| compound | symmetry | system | functional | remark | result |
|---|---|---|---|---|---|
| Zr2SnPtS8 (zirconium tin platinum sulfide) | - | atomically thin sheet | GGA-PBE | - | calculated minimum direct band gap 1.033 eV |
| aluminium nitride | P63mc | constrained to the NbN lattice | PET-OMAD-S (machine-learned potential) | - | lowest Γ-point phonon frequency excluding acoustic modes (imaginary reported as negative) 172.4 cm⁻¹ |
| ordered Hf0.5Ti0.5Ge0.5Si1.5 | C2 | -0.5% [100] uniaxial strain | GGA-PBEsol | - | longest Ge bond length in the first coordination shell 3.313 Å; average transverse strain 0.087 % |
| NaLi2F3 (sodium lithium fluoride) | P2/m | - | HSE06@PBE | - | calculated energy band gap 9.78 eV |
| Al4TeSe2S | P3m1 | - | PBE+D3(BJ) | - | effective mass of electrons 0.45 m0 |
| Sn3MgO4 (tin magnesium oxide) | - | atomically thin sheet | HSE06 hybrid DFT | doubtful | IP 5.29 eV |
| ordered InP0.25As0.25Sb0.5 | P3m1 | - | GGA-PBEsol | - | bulk modulus B0 50 GPa |
| ordered Sn0.25Ge0.75Se | Cm | - | PET-OMAD-S (machine-learned potential) | - | lowest Γ-point phonon frequency excluding acoustic modes (imaginary reported as negative) 58.21 cm⁻¹ |
| Ni-Cu-Al compound NiCu4Al2 | R3m | under biaxial strain of +1.5% in the (0001) plane | GGA-PBE | - | out-of-plane strain normal to (0001) -0.992 % |
| 3R-ScAgO2 | - | - | optB88-vdW | - | bulk modulus B0 129 GPa |
| BaPbZr2O6 | P4/mmm | - | MACE-MPA-0 (machine-learned potential) | - | lowest Γ-point phonon frequency excluding acoustic modes (imaginary reported as negative) -98.92 cm⁻¹ |
| TaAl | P-6m2 | - | r2SCAN meta-GGA | - | density of states within about 0.2 eV of the Fermi energy 0.440 states/eV per atom; average Fermi velocity 6.196 10⁵ m/s |
| Mg2Co3Cu3C2 (magnesium cobalt copper carbide) | P-4m2 | pressurized to 7.5 GPa | SCAN | - | density of states within about 0.2 eV of the Fermi energy 0.514 states/eV per atom |
| Na2PtO2 (sodium platinum oxide) | Immm | +1.5% strain along the [001] axis, no transverse cell relaxation | GGA-PBE | - | ⟨dNN⟩ 2.185 Å; shortest center-to-vertex distance in the O coordination polyhedron 2.073 Å; longest O bond length in the first coordination shell 2.073 Å |
| InAlO3 (indium aluminum oxide) | Cm | under biaxial strain of -3% in the (001) plane | GGA-PBEsol | - | lattice parameter along the a axis 11.70 Å; length of lattice vector b 3.046 Å; c 6.002 Å; mass per unit volume 5.919 g/cc; ⟨dNN⟩ 1.895 Å; shortest center-to-vertex distance in the O coordination polyhedron 1.773 Å |
| ordered Mg0.5Zn0.5O | P-4m2 | under biaxial strain of -0.75% in the (001) plane | PET-OMat-S (machine-learned potential) | - | energy relative to the unstrained structure 0.504 meV atom⁻¹; ⟨σ∥⟩ (tension positive) -0.880 GPa |
| InCu7O4 (indium copper oxide) | C2/m | - | GGA-PBE | - | atomic volume 14.9 Å³/atom |
| ordered Hf0.5Zr0.5Se0.75S1.25 | - | atomically thin sheet | HSE06 hybrid DFT | - | IP 6.54 eV |
| ordered In0.5Al0.5 | Cmmm | - | r2SCAN meta-GGA | - | density of states within about 0.2 eV of the Fermi energy 0.394 states/eV per atom; average Fermi velocity 14.80 10⁵ m/s |
| monoclinic HfO2 | P21/c | -1% biaxial strain in the (001) plane | PW91 | doubtful | mh* (harmonic average over directions) 2.551 m0 |
| ordered AlTe0.5Se0.5 | P4/mmm | - | TPSS | doubtful | density of states within about 0.2 eV of the Fermi energy 0.472 states/eV per atom; average Fermi velocity 7.999 10⁵ m/s |
| LaPb2TaO6 (lanthanum lead tantalum oxide) | Fm-3m | - | GGA-PBEsol | - | mh* (harmonic average over directions) 0.520 m0 |
| GaAl2P3 | Cmcm | - | GGA-PBE | - | atomic volume 20.2 Å³/atom |
| ScInO3 (scandium indium oxide) | R32 | under biaxial strain of -4.5% in the (0001) plane | MACE-MPA-0 (machine-learned potential) | - | energy relative to the unstrained structure 50.39 meV atom⁻¹; ⟨σ∥⟩ (tension positive) -14.47 GPa |
| ordered Ge0.125Si0.875 | Pm | - | GGA-PBEsol | - | E_f 0.01 eV atom⁻¹ |
| NbMoO5 | Amm2 | - | CHGNet 0.3.0 (machine-learned potential) | - | lowest Γ-point phonon frequency excluding acoustic modes (imaginary reported as negative) -62.10 cm⁻¹ |
| ordered ZrI1.5Br1.5 | Pm | - | PBE+D3(BJ) | - | shortest center-to-vertex distance in the I coordination polyhedron 2.885 Å; longest I bond length in the first coordination shell 2.916 Å |
| T′-phase neodymium copper oxide | - | - | r2SCAN meta-GGA | - | net spin moment 0.82 μB per atom |
| C15 NaAu2 | - | under biaxial strain of -1% in the (001) plane | DFT-LDA | - | calculated energy band gap 0.00 eV |
| Sr2ZrVO6 (strontium zirconium vanadium oxide) | P4/mmm | under biaxial strain of +1.5% in the (001) plane | PET-OMat-S (machine-learned potential) | - | atomic volume 13.5 Å³/atom |
| ordered In0.25Ga0.75Se0.5S0.5 | P3m1 | +2% [11-20] uniaxial strain | HSE06@PBE | - | calculated minimum direct band gap 1.394 eV |
| Ti5S8 (titanium sulfide) | C2/m | under biaxial strain of +1.2% in the (001) plane | r2SCAN meta-GGA | - | atomic volume 18.5 Å³/atom |